The reaction [C2H3O2]* + Mo(C6H6)2 → [C2H3O2]Mo(C6H6)* + C6H6 at a full inhibitor layer of acetic acid (bound by AcOH + OH* → C2H3O2* + H2O; 3.4 per nm²), less one molecule per cell, on a-SiO2 with an OH site density of 4.1 sites/nm² (A = 1.45 nm² per cell) was studied in r2SCAN+rVV10 (remark: not checked against measurements; a structure isn't fully relaxed; from a constrained structure, not a true saddle; one patch of a glass that a learned potential made; the slab has a lower form), where its apparent barrier (transition state vs. separated reactants) equals 1.20 eV.

The reaction Ru(tmm)(CO)3 → C7H5O3Ru* + H* (by C-H scission; Ru(tmm)(CO)3 = tricarbonyl(trimethylenemethane)ruthenium) at a full inhibitor layer of CF3COOH (bound by CF3COOH → C2O2F3* + ½ H2; 6.3 per nm²) on Ru(0001) (clean surface) (A = 1.57 nm² per cell) was studied in r2SCAN+rVV10 (remark: not checked against measurements; a surface atom is drawn up, over an unknown barrier; from a constrained structure, not a true saddle; the inhibitors move aside, over an unknown barrier), where its apparent barrier (transition state vs. separated reactants) equals 6.59 eV, its energy barrier with respect to the adsorbed state equals 6.95 eV and its shift of the transition-state energy by the inhibitor, inhibited less uninhibited surface, each at its best site equals 10.22 eV.

The reaction O-H* + HfI4 → O-HfI3* + HI at a full inhibitor layer of butylphosphonic acid (bound by BuPO3H2 + OH* → PC4H10O3* + H2O; 3.3 per nm²) on a-HfO2 with an OH site density of 6.7 sites/nm² (A = 1.19 nm² per cell) was studied in optB88-vdW//r2SCAN+rVV10 (remark: not checked against measurements; from a constrained structure, not a true saddle; one patch of a glass that a learned potential made; the true top may be higher), where its apparent barrier (transition state vs. separated reactants) equals 0.60 eV, its energy barrier with respect to the adsorbed state equals 1.40 eV and its shift of the transition-state energy by the inhibitor, inhibited less uninhibited surface, each at its best site equals 2.58 eV.

The reaction Mo(PhEt)2 → Mo(PhEt)* + PhEt (Mo(PhEt)2 = bis(ethylbenzene)molybdenum) at a full inhibitor layer of acetylacetone (enol) (bound by Hacac + NH2* → C5H7O2* + NH3; 3.4 per nm²), less one molecule per cell, on amorphous Si3N4 with 4.3×10¹⁴ cm⁻² NH2 and 4.3×10¹⁴ cm⁻² NH (A = 1.16 nm² per cell) was studied in optB88-vdW//r2SCAN+rVV10 (remark: not checked against measurements; from a constrained structure, not a true saddle; its edge-sharing tetrahedra may be unusually reactive; one patch of a glass that a learned potential made; the slab has a lower form; the true top may be higher), where its apparent barrier (transition state vs. separated reactants) equals 2.08 eV and its shift of the transition-state energy by the inhibitor, inhibited less uninhibited surface, each at its best site equals 1.58 eV.

Within r2SCAN+rVV10, the reaction MoCl5 → MoCl4* + Cl* at a full inhibitor layer of methanesulfonic acid (bound by MeSO3H + OH* → CH3SO3* + H2O; 3.6 per nm²), less one molecule per cell, on a-Al2O3 with an OH site density of 7.2 sites/nm² (A = 1.11 nm² per cell) (remark: not checked against measurements; an unconfirmed saddle; one patch of a glass that a learned potential made; the slab has a lower form) is found to have an apparent barrier (transition state vs. separated reactants) of -0.57 eV, an energy barrier with respect to the adsorbed state of 0.56 eV and a shift of the transition-state energy by the inhibitor, inhibited less uninhibited surface, each at its best site of 1.19 eV.

Within r2SCAN+rVV10, the reaction MoCp2H2 → MoH(C5H5)2* + H* (MoCp2H2 = bis(cyclopentadienyl)dihydridomolybdenum) at a full inhibitor layer of butanethiol (bound by BuSH → C4H9* + S* + ½ H2; 2.7 per nm²), less one molecule per cell, on bare W(110) (1.48 nm² cell) (remark: not checked against measurements; the inhibitors move aside, over an unknown barrier) is found to have an apparent barrier (transition state vs. separated reactants) of -2.25 eV, an energy barrier with respect to the adsorbed state of 0.46 eV, a shift of the transition-state energy by the inhibitor, inhibited less uninhibited surface, each at its best site of 2.81 eV and a reaction energy before product desorption, relative to the separated reactants of -3.11 eV.